Relaxed structures from a DFT study of interstitial Zn at the Ga core of the 30° Shockley partial in GaSb (F-43m)

They can include metastable forms and reference structures, such as a clean host or a free molecule. Learned potentials proposed many of the starting structures, and made any amorphous part.

The defect in the dipole's cell (Ga288Sb288Zn, charge +2), relaxed in r2SCAN:
577
Lattice="23.1983 -21.2788 1.0439 21.9976 21.2788 -0.9209 0 0 17.3492" pbc="T T T"
Sb 13.516 10.17 -0.381
Ga 31.071 11.067 -0.319
Sb 18.603 6.634 -0.194
Sb 26.121 6.628 -0.159
Ga 21.111 7.51 -0.159
Ga 28.609 7.518 -0.217
Sb 21.084 10.164 -0.177
Sb 28.587 10.164 -0.227
Ga 16.041 11.042 -0.249
Ga 23.589 11.046 -0.172
Sb 16.072 13.708 -0.226
Ga 26.091 14.587 -0.169
Sb 23.698 3.083 -0.07
Ga 18.67 3.981 -0.121
Ga 26.183 3.979 -0.096
Sb 23.592 13.701 -0.138
Ga 18.595 14.584 -0.149
Sb 18.662 17.244 -0.065
Sb 26.12 17.241 -0.092
Ga 21.185 18.147 -0.036
Sb 21.34 -0.454 0.082
Ga 16.463 0.446 0.063
Ga 23.826 0.432 0.066
Ga 21.497 -3.105 0.2
Sb 14.02 -0.486 0.15
Zn 34.465 0.469 0.198
Ga 14.039 -3.147 0.303
Ga 29.055 -3.131 0.285
Sb 31.687 -7.524 0.448
Ga 11.61 -6.828 0.495
Sb 11.629 -4.216 0.505
Sb 34.232 -3.938 0.483
Sb 9.079 -7.582 0.635
Ga 34.209 -6.624 0.559
Ga 6.609 -3.134 0.767
Ga 36.77 -3.101 0.898
Sb 6.65 -0.457 0.928
Ga 4.214 0.477 1.038
Sb 44.601 -0.465 1.172
Ga 42.134 0.45 1.228
Sb 36.879 -0.422 1.263
Sb 4.568 3.117 1.298
Ga 7.125 3.981 1.372
Sb 7.18 6.642 1.479
Ga 37.319 4.051 1.567
Sb 37.347 6.689 1.632
Ga 9.716 7.487 1.696
Sb 12.361 3.039 1.833
Sb 34.824 3.174 1.755
Ga 32.351 7.569 1.789
Sb 32.341 10.205 1.819
Ga 12.256 11.072 1.765
Sb 14.811 6.629 1.868
Sb 29.877 6.649 1.942
Sb 17.31 10.17 1.934
Sb 10.368 -0.678 2.001
Ga 14.867 3.969 1.953
Ga 29.911 4 2.016
Sb 22.369 6.624 2.02
Ga 17.328 7.51 1.96
Ga 24.866 7.508 2.011
Sb 24.838 10.159 1.994
Ga 19.825 11.047 1.989
Ga 27.334 11.041 1.951
Sb 19.841 13.705 2.024
Sb 27.33 13.69 1.981
Ga 22.351 14.591 2.042
Sb 19.939 3.088 2.073
Sb 27.441 3.089 2.078
Ga 22.437 3.971 2.087
Sb 22.403 17.248 2.126
Ga 24.91 18.148 2.105
Sb 25.112 -0.464 2.236
Sb 32.46 -0.478 2.179
Ga 27.59 0.441 2.216
Ga 22.778 -17.264 2.336
Sb 17.611 -0.453 2.293
Ga 12.738 0.432 2.264
Ga 20.096 0.441 2.251
Sb 20.271 -18.166 2.361
Sb 22.837 -14.611 2.42
Ga 25.349 -13.729 2.437
Ga 22.829 -6.648 2.444
Sb 22.767 -3.994 2.378
Ga 17.756 -3.106 2.397
Ga 25.268 -3.116 2.39
Ga 17.85 -13.713 2.476
Sb 17.851 -11.064 2.51
Sb 25.369 -11.072 2.473
Ga 20.352 -10.181 2.467
Ga 27.885 -10.199 2.524
Sb 20.328 -7.529 2.455
Sb 27.873 -7.539 2.503
Ga 15.316 -6.663 2.531
Sb 15.275 -4.01 2.48
Sb 30.34 -4.001 2.503
Ga 30.389 -6.665 2.591
Ga 10.338 -3.267 2.611
Ga 32.858 -3.114 2.569
Sb 32.94 -11.111 2.693
Ga 12.85 -10.219 2.65
Sb 12.836 -7.579 2.687
Sb 35.479 -7.527 2.761
Ga 7.825 -6.715 2.821
Sb 7.842 -4.074 2.881
Ga 34.782 0.701 2.884
Ga 38.009 -6.672 2.973
Ga 8.111 0.448 2.988
Sb 38.067 -4.002 3.054
Ga 40.612 -3.135 3.149
Sb 3.051 -0.464 3.211
Sb 40.832 -0.468 3.346
Ga 0.582 0.454 3.272
Ga 38.375 0.467 3.464
Sb 8.434 3.062 3.527
Sb 38.529 3.127 3.706
Ga 36.114 7.559 3.826
Ga 11 3.876 3.924
Ga 33.597 4.146 3.944
Sb 10.995 6.566 3.898
Sb 33.596 6.759 3.954
Ga 13.515 7.489 4.012
Sb 13.517 10.168 3.962
Ga 31.091 11.056 4.013
Sb 18.597 6.626 4.146
Ga 28.622 7.526 4.118
Sb 28.595 10.173 4.108
Ga 16.038 11.053 4.089
Sb 16.059 13.722 4.116
Sb 16.152 3.086 4.167
Sb 31.18 3.104 4.168
Ga 18.665 3.97 4.222
Ga 26.189 3.977 4.243
Sb 26.133 6.628 4.176
Ga 21.106 7.506 4.181
Sb 21.085 10.162 4.16
Ga 23.59 11.048 4.166
Sb 23.603 13.705 4.198
Ga 18.583 14.593 4.191
Ga 26.106 14.593 4.167
Sb 26.157 17.251 4.242
Sb 23.705 3.084 4.267
Sb 18.638 17.254 4.28
Ga 21.159 18.149 4.304
Sb 21.388 -0.456 4.409
Sb 28.802 -0.469 4.421
Ga 16.299 0.442 4.434
Ga 23.868 0.435 4.396
Ga 31.256 0.441 4.384
Sb 24.003 -18.164 4.498
Ga 19.037 -17.261 4.545
Ga 26.526 -17.265 4.518
Ga 21.509 -3.108 4.538
Sb 13.797 -0.48 4.545
Sb 19.084 -14.608 4.628
Sb 26.596 -14.61 4.61
Ga 21.589 -13.722 4.596
Sb 21.6 -11.067 4.633
Ga 24.107 -10.188 4.637
Sb 24.087 -7.532 4.623
Ga 19.077 -6.648 4.625
Sb 19.019 -3.996 4.564
Sb 26.538 -4.005 4.583
Ga 14.013 -3.129 4.644
Ga 29.043 -3.117 4.635
Ga 29.121 -13.735 4.681
Sb 29.155 -11.071 4.707
Ga 16.607 -10.183 4.69
Sb 16.584 -7.536 4.685
Ga 26.597 -6.661 4.656
Sb 14.12 -11.089 4.782
Ga 31.681 -10.197 4.835
Sb 31.693 -7.519 4.785
Ga 11.548 -6.653 4.841
Sb 34.239 -3.904 4.803
Ga 34.214 -6.597 4.887
Sb 11.525 -3.984 4.857
Sb 9.073 -7.577 4.971
Ga 6.669 -3.147 5.097
Ga 36.811 -3.122 5.229
Sb 6.916 -0.482 5.205
Ga 4.417 0.449 5.328
Ga 34.887 0.681 5.449
Sb 44.486 -0.459 5.523
Sb 37.195 -0.491 5.642
Ga 42.004 0.454 5.592
Sb 4.597 3.106 5.624
Ga 7.14 3.974 5.69
Sb 7.192 6.638 5.804
Ga 37.352 4.083 5.906
Sb 37.365 6.714 5.977
Ga 9.724 7.488 6.027
Sb 34.872 3.234 6.057
Ga 12.254 11.085 6.1
Sb 12.322 3.021 6.189
Sb 14.798 6.613 6.212
Ga 32.352 7.568 6.162
Sb 32.343 10.204 6.17
Ga 14.847 3.947 6.299
Ga 29.916 3.999 6.323
Sb 29.876 6.648 6.279
Ga 17.318 7.503 6.296
Ga 24.872 7.504 6.344
Sb 17.306 10.165 6.267
Sb 24.839 10.156 6.33
Ga 19.823 11.044 6.323
Ga 27.335 11.035 6.289
Sb 27.325 13.683 6.324
Sb 19.948 3.088 6.41
Sb 27.446 3.087 6.418
Ga 22.445 3.971 6.425
Sb 22.374 6.623 6.355
Sb 19.842 13.704 6.353
Ga 22.353 14.593 6.371
Sb 22.41 17.251 6.449
Ga 24.917 18.156 6.426
Sb 32.699 -0.414 6.489
Sb 17.65 -0.458 6.568
Sb 25.097 -0.464 6.596
Ga 20.131 0.44 6.556
Ga 27.569 0.437 6.579
Sb 20.243 -18.165 6.703
Ga 22.759 -17.264 6.674
Sb 22.767 -3.993 6.722
Ga 17.76 -3.11 6.723
Ga 25.266 -3.115 6.732
Sb 22.827 -14.61 6.759
Ga 17.864 -13.698 6.814
Ga 25.34 -13.721 6.776
Sb 25.369 -11.064 6.809
Ga 20.357 -10.175 6.809
Sb 20.328 -7.524 6.799
Sb 27.883 -7.528 6.839
Ga 22.829 -6.646 6.786
Sb 15.28 -4.014 6.8
Sb 30.367 -3.976 6.833
Ga 12.571 0.416 6.763
Sb 17.857 -11.052 6.852
Ga 27.886 -10.189 6.864
Ga 15.324 -6.667 6.856
Ga 30.401 -6.644 6.924
Ga 32.885 -3.061 6.896
Sb 32.942 -11.11 7.03
Ga 12.851 -10.224 6.95
Sb 12.841 -7.585 6.95
Sb 35.47 -7.512 7.098
Ga 10.308 -3.263 7.135
Ga 7.819 -6.727 7.164
Ga 38.001 -6.664 7.328
Sb 7.819 -4.089 7.254
Sb 38.048 -3.997 7.427
Ga 40.592 -3.124 7.504
Sb 3.093 -0.453 7.463
Ga 0.616 0.457 7.538
Ga 7.94 0.474 7.492
Sb 10.291 -0.672 7.747
Sb 40.775 -0.459 7.767
Ga 38.307 0.502 7.907
Sb 8.395 3.085 7.883
Sb 38.518 3.153 8.064
Sb 10.984 6.575 8.239
Ga 36.113 7.579 8.17
Ga 10.978 3.889 8.274
Ga 33.619 4.038 8.289
Sb 33.626 6.686 8.293
Ga 13.507 7.495 8.349
Sb 13.515 10.175 8.297
Ga 31.075 11.063 8.348
Sb 28.591 10.16 8.446
Ga 16.041 11.045 8.425
Sb 16.17 3.082 8.501
Sb 31.167 3.129 8.498
Sb 18.603 6.634 8.479
Sb 26.128 6.624 8.516
Ga 21.111 7.511 8.514
Ga 28.617 7.512 8.456
Sb 21.084 10.166 8.496
Ga 23.589 11.047 8.501
Sb 16.07 13.711 8.45
Sb 23.591 13.703 8.535
Ga 18.593 14.589 8.523
Ga 26.091 14.588 8.504
Ga 31.369 0.492 8.636
Sb 23.709 3.081 8.609
Ga 18.67 3.982 8.554
Ga 26.196 3.973 8.582
Sb 18.661 17.248 8.606
Sb 26.119 17.243 8.581
Ga 21.183 18.151 8.636
Sb 28.899 -0.459 8.727
Ga 16.462 0.446 8.738
Sb 24.008 -18.162 8.822
Ga 26.533 -17.267 8.841
Sb 14.019 -0.486 8.825
Sb 21.358 -0.452 8.765
Ga 23.853 0.431 8.756
Ga 19.029 -17.256 8.894
Sb 26.6 -14.611 8.936
Ga 21.589 -13.719 8.938
Sb 19.009 -3.988 8.905
Sb 26.554 -3.994 8.918
Ga 21.503 -3.103 8.878
Sb 19.084 -14.603 8.971
Ga 29.128 -13.743 9.01
Sb 21.606 -11.064 8.972
Sb 29.157 -11.075 9.042
Ga 16.599 -10.18 9.031
Ga 24.113 -10.183 8.976
Sb 16.571 -7.53 9.026
Sb 24.097 -7.527 8.96
Ga 26.607 -6.651 8.992
Ga 19.067 -6.641 8.966
Ga 14.039 -3.148 8.977
Ga 29.062 -3.11 8.966
Sb 14.099 -11.055 9.123
Sb 31.69 -7.515 9.122
Sb 34.226 -3.89 9.145
Ga 31.68 -10.195 9.17
Ga 11.611 -6.829 9.168
Ga 34.207 -6.582 9.229
Sb 11.629 -4.217 9.178
Sb 9.081 -7.585 9.305
Ga 6.608 -3.134 9.439
Ga 36.777 -3.058 9.591
Sb 6.645 -0.457 9.598
Ga 4.209 0.478 9.705
Sb 44.598 -0.461 9.837
Ga 42.13 0.454 9.896
Sb 36.966 -0.406 10.034
Sb 4.567 3.117 9.97
Ga 7.123 3.983 10.045
Sb 7.18 6.645 10.153
Ga 37.327 4.074 10.275
Sb 37.363 6.707 10.316
Ga 9.717 7.491 10.37
Ga 12.253 11.09 10.439
Sb 12.36 3.039 10.507
Sb 34.838 3.241 10.475
Sb 14.811 6.629 10.541
Ga 32.356 7.581 10.463
Sb 32.343 10.215 10.492
Ga 14.866 3.97 10.627
Sb 29.886 6.651 10.616
Ga 17.327 7.511 10.632
Sb 17.311 10.171 10.607
Ga 27.336 11.041 10.622
Sb 10.364 -0.679 10.673
Sb 19.94 3.089 10.747
Ga 29.932 4.001 10.683
Sb 22.37 6.625 10.692
Ga 24.868 7.508 10.682
Sb 24.839 10.16 10.666
Ga 19.825 11.048 10.662
Sb 19.841 13.706 10.695
Sb 27.33 13.69 10.653
Ga 22.351 14.593 10.714
Sb 27.463 3.089 10.758
Ga 22.438 3.973 10.759
Sb 22.403 17.25 10.798
Ga 24.91 18.149 10.778
Sb 25.166 -0.455 10.924
Sb 32.535 -0.448 10.882
Ga 12.734 0.431 10.937
Ga 20.097 0.442 10.923
Ga 27.666 0.442 10.902
Sb 20.268 -18.163 11.035
Ga 22.774 -17.263 11.008
Sb 17.612 -0.452 10.966
Sb 22.837 -14.609 11.094
Ga 25.35 -13.727 11.111
Sb 25.371 -11.069 11.147
Ga 20.36 -10.172 11.143
Sb 20.336 -7.52 11.13
Ga 22.838 -6.639 11.12
Sb 22.779 -3.985 11.055
Ga 17.757 -3.104 11.072
Ga 25.283 -3.108 11.069
Ga 17.86 -13.698 11.156
Sb 17.86 -11.051 11.186
Ga 27.886 -10.193 11.199
Sb 27.878 -7.533 11.177
Ga 15.318 -6.66 11.206
Sb 15.276 -4.008 11.155
Sb 30.354 -3.99 11.176
Ga 34.837 0.711 11.214
Ga 12.852 -10.213 11.327
Ga 30.393 -6.653 11.265
Ga 10.337 -3.267 11.284
Ga 32.863 -3.078 11.25
Sb 32.941 -11.105 11.368
Sb 12.837 -7.575 11.361
Sb 35.475 -7.504 11.433
Ga 7.826 -6.717 11.492
Sb 7.841 -4.075 11.553
Ga 38.01 -6.667 11.652
Sb 38.072 -4.003 11.731
Ga 8.106 0.447 11.66
Ga 40.62 -3.133 11.828
Sb 3.053 -0.462 11.881
Ga 0.584 0.456 11.941
Sb 40.904 -0.477 12.047
Ga 38.45 0.407 12.129
Sb 8.432 3.062 12.2
Sb 38.551 3.094 12.379
Ga 36.124 7.578 12.504
Ga 10.999 3.876 12.598
Ga 33.641 4.21 12.636
Sb 10.995 6.566 12.571
Sb 33.6 6.808 12.639
Sb 13.517 10.17 12.631
Ga 13.514 7.49 12.683
Ga 31.09 11.06 12.688
Sb 16.151 3.086 12.839
Sb 18.596 6.627 12.818
Sb 26.133 6.631 12.848
Ga 28.621 7.53 12.787
Sb 21.084 10.164 12.833
Sb 28.594 10.176 12.781
Ga 16.039 11.049 12.764
Ga 23.59 11.049 12.839
Sb 16.062 13.716 12.789
Ga 26.106 14.594 12.84
Sb 23.706 3.087 12.938
Sb 31.22 3.161 12.854
Ga 18.663 3.971 12.894
Ga 26.19 3.98 12.911
Ga 21.106 7.508 12.853
Sb 23.603 13.706 12.871
Ga 18.586 14.587 12.867
Sb 26.156 17.252 12.916
Sb 18.645 17.245 12.955
Ga 21.164 18.147 12.981
Sb 21.392 -0.453 13.078
Sb 28.89 -0.447 13.144
Ga 16.295 0.442 13.105
Ga 23.872 0.438 13.06
Ga 31.352 0.514 13.055
Sb 24.003 -18.161 13.169
Ga 19.036 -17.261 13.223
Ga 26.526 -17.263 13.191
Sb 19.022 -3.992 13.238
Ga 21.512 -3.104 13.211
Sb 13.793 -0.48 13.218
Sb 19.092 -14.606 13.303
Sb 26.598 -14.607 13.283
Ga 21.594 -13.718 13.272
Sb 21.606 -11.062 13.308
Ga 24.114 -10.18 13.312
Sb 24.098 -7.523 13.298
Ga 19.082 -6.642 13.3
Ga 26.61 -6.648 13.332
Sb 26.561 -3.989 13.261
Ga 14.012 -3.128 13.318
Ga 29.073 -3.104 13.316
Ga 29.122 -13.731 13.355
Sb 29.158 -11.066 13.382
Ga 16.614 -10.173 13.366
Sb 16.588 -7.527 13.36
Sb 14.127 -11.073 13.46
Ga 31.683 -10.19 13.51
Sb 31.698 -7.509 13.458
Ga 11.548 -6.65 13.515
Sb 11.524 -3.982 13.531
Sb 34.244 -3.875 13.487
Sb 9.072 -7.573 13.646
Ga 34.214 -6.572 13.565
Ga 34.997 0.76 13.725
Ga 6.669 -3.148 13.771
Ga 36.823 -3.099 13.901
Sb 6.915 -0.482 13.879
Ga 4.415 0.449 14.003
Sb 44.523 -0.464 14.209
Sb 37.222 -0.475 14.316
Ga 42.055 0.454 14.273
Sb 4.596 3.106 14.298
Ga 7.139 3.974 14.364
Sb 7.192 6.638 14.478
Ga 37.368 4.08 14.563
Sb 37.376 6.712 14.648
Sb 34.89 3.227 14.721
Ga 9.724 7.488 14.701
Ga 32.345 7.586 14.84
Ga 12.256 11.081 14.772
Sb 12.322 3.02 14.863
Sb 14.798 6.613 14.884
Sb 17.307 10.162 14.942
Sb 32.34 10.219 14.852
Ga 14.847 3.946 14.972
Ga 29.903 4.015 14.99
Sb 22.372 6.625 15.028
Sb 29.869 6.662 14.955
Ga 17.318 7.501 14.971
Ga 24.869 7.507 15.016
Sb 24.837 10.158 15.004
Ga 19.824 11.041 14.999
Ga 27.334 11.037 14.963
Sb 19.845 13.7 15.029
Sb 27.324 13.684 14.999
Ga 22.355 14.59 15.047
Sb 19.944 3.089 15.082
Sb 27.437 3.095 15.09
Ga 22.44 3.973 15.095
Sb 22.413 17.248 15.126
Ga 24.92 18.154 15.103
Sb 17.645 -0.457 15.238
Ga 20.124 0.441 15.221
Ga 27.548 0.445 15.237
Sb 25.084 -0.464 15.261
Sb 32.939 -0.33 15.341
Sb 20.258 -18.163 15.375
Ga 22.768 -17.261 15.35
Sb 22.834 -14.606 15.434
Sb 22.767 -3.992 15.395
Ga 17.759 -3.109 15.396
Ga 25.267 -3.115 15.403
Ga 12.571 0.416 15.438
Ga 17.87 -13.694 15.486
Ga 25.346 -13.716 15.45
Sb 25.376 -11.058 15.484
Sb 17.861 -11.049 15.526
Ga 20.36 -10.173 15.483
Ga 27.894 -10.178 15.538
Sb 20.33 -7.522 15.473
Sb 27.897 -7.513 15.515
Ga 15.323 -6.664 15.531
Ga 22.831 -6.645 15.46
Sb 15.278 -4.013 15.474
Sb 30.406 -3.946 15.513
Ga 12.851 -10.218 15.626
Sb 12.84 -7.58 15.626
Ga 30.419 -6.623 15.599
Ga 32.935 -3.021 15.615
Sb 32.943 -11.11 15.703
Sb 35.473 -7.516 15.766
Ga 7.819 -6.726 15.84
Ga 10.308 -3.262 15.81
Sb 7.818 -4.088 15.929
Ga 38.005 -6.672 15.999
Sb 38.056 -4.005 16.087
Sb 3.105 -0.455 16.146
Ga 40.602 -3.135 16.178
Ga 0.631 0.455 16.225
Ga 7.939 0.473 16.168
Sb 10.292 -0.671 16.424
Sb 40.818 -0.472 16.441
Ga 38.362 0.49 16.526
Sb 8.394 3.084 16.557
Sb 38.534 3.142 16.723
Ga 36.113 7.574 16.832
Ga 10.978 3.887 16.948
Ga 33.601 4.035 16.917
Sb 10.985 6.573 16.913
Sb 33.622 6.685 16.964
Ga 13.509 7.491 17.022
Sb 16.169 3.083 17.175
Sb 31.142 3.141 17.168
Ga 31.247 0.497 17.309
Sb 28.815 -0.484 17.398
Sb 24.013 -18.163 17.5
Ga 26.536 -17.268 17.518
Ga 19.043 -17.259 17.567
Sb 19.087 -14.606 17.643
Sb 26.602 -14.612 17.611
Ga 21.591 -13.721 17.612
Sb 21.605 -11.067 17.646
Sb 24.094 -7.531 17.634
Ga 19.064 -6.644 17.639
Sb 19.004 -3.991 17.578
Sb 26.545 -4.002 17.592
Ga 29.128 -13.745 17.685
Sb 29.156 -11.078 17.716
Ga 16.597 -10.183 17.703
Ga 24.112 -10.186 17.651
Sb 16.568 -7.533 17.7
Ga 26.604 -6.658 17.665
Sb 14.096 -11.059 17.795
Ga 31.679 -10.203 17.844
